Q: What does DFT (r2SCAN) give for As₃GeTe₃Y₈ [R-3m]?
A: The lattice constant a is 8.363 Å and the lattice constant c is 20.98 Å.

Task: estimate the r2SCAN+rVV10 result for a (001)-oriented Hf₂MgS₄ surface [C2/m] (film thickness 16.4 Å).
Answer: work function 5.14 eV

Task: estimate the WC result for the (010) surface of TiIr [Cmcm] (12.2 Å film) (remark: doubtful: it includes the strain energy of another functional's geometry).
Answer: surface energy 2.70 J/m²

Task: estimate the SCAN+rVV10 result for a (110)-oriented MgPd₈ surface [I4/mmm] (film thickness 11.7 Å) (remark: doubtful: it includes the strain energy of another functional's geometry).
Answer: surface energy 1.98 J/m²

Q: What does hybrid DFT (HSE06) give for Mn₃TaV₂ [P4/mmm] (remark: doubtful: it includes the strain energy of another functional's geometry)?
A: The formation energy is 0.45 eV per atom.

Q: What does hybrid DFT (HSE06) give for HfMoNiTi [F-43m] (remark: doubtful: it includes the strain energy of another functional's geometry)?
A: The formation energy is -0.20 eV per atom.

Q: What does hybrid DFT (HSE06) give for a (110)-oriented C₃Ti₂Zr surface [I4/mmm] (film thickness 6.7 Å) (remark: doubtful: it includes the strain energy of another functional's geometry)?
A: The surface energy is 1.65 J/m².

Task: estimate the DFT (r2SCAN) result for AsBa₂HgP [Cmc2₁].
Answer: formation energy -1.04 eV per atom